| crystal | method | result |
|---|---|---|
| (HF)2(HCl)(NH2F)(HOCl) structure | PySCF (PBE-D3) | E_b per molecule 37.7 kJ/mol; percentage of the interaction energy beyond two-body terms 40.2 %; largest increase in H–F bond length 17.5 pm |
| (HF)3(HBr)(CH3SH) structure | counterpoise-corrected MP2/CBS with CCSD(T) correction for pairs and strains | E_b per molecule 23.0 kJ/mol |